Simulation summary

According to r2SCAN+D3(BJ)-ATM, the Re_Li defect (3-fold site) in anticotunnite Li2O (doped with 12.5% rhenium) (remark: doubtful: the moment doesn't fit the electron count, so bands are partly filled on this k-mesh) has a net spin magnetization integrated over the cell of 0.777 μB and a maximum site-projected spin moment of 0.465 μB.
According to r2SCAN+rVV10, a neutral O interstitial in Fe3Al (Fm-3m) (32-atom cell, Al-rich) (remark: doubtful: it includes the strain energy of another functional's geometry) has an energy of formation of -1.61 eV.
According to r²SCAN, Li4Mg2SiGe (Cmm2) has a unit cell dimension a of 9.005 angstrom, a length of lattice vector b of 9.007 angstrom and a c of 6.368 angstrom.
At the r²SCAN level, the CoCu2 (001) surface (No. 10) (6.2 Å thick) shows a calculated VBM–CBM gap of 0.00 eV.
At the PBEsol level, the Ti_Cu defect in θ-Al2Cu (No. 140) (doped with 12.5% titanium) shows an electronic density of states near the Fermi level (within about 0.4 eV) of 0.393 states/eV per atom.
At the PBEsol+DMFT level, Fe2Pt5Ni3 (C2/m) shows a largest long-lived d-shell local moment in the paramagnetic state of 2.719 μB and a highest instantaneous on-site magnetic moment of the d electrons of 2.911 μB.
At the LDA level, the LuZnSn2 (100) surface (No. 129) (4.3 Å thick) (remark: doubtful: it includes the strain energy of another functional's geometry) shows a surface energy γ of 0.96 J/m^2.
According to LDA, RhTeBr (No. 11) has a calculated direct gap Eg,dir of 0.611 eV.
According to r²SCAN, the Mg3ZnAl3 (10-11) surface (No. 176) (7.7 Å thick) has a mean NN distance of 2.755 angstrom, a slab thickness d between the centres of the outermost atoms of 6.988 angstrom and a shortest nearest-neighbor distance of 2.659 angstrom.
According to r²SCAN, a neutral Ti vacancy (site 1 of 2) in HfTi2NbN4 (P4mm) (32-atom cell, from the pure elements) (remark: doubtful) has an energy of formation of 2.59 eV.
According to PBEsol, K2HfF6 (No. 189) has a G_VRH of 25.94 GPa, a Young's modulus (Voigt–Reuss–Hill average) of 67.53 GPa, an elastic modulus C11 of 93.78 GPa, an elastic modulus C12 of 43.45 GPa, an elastic modulus C13 of 24.60 GPa and an elastic modulus C33 of 140.1 GPa.
At the LDA level, the neutral Cd_Pb defect in PbCdOCl2 (No. 14) (40-atom supercell) shows a calculated largest Eg near the Fermi energy of 2.616 eV and a calculated HOMO-LUMO energy gap ΔEHL of 2.616 eV.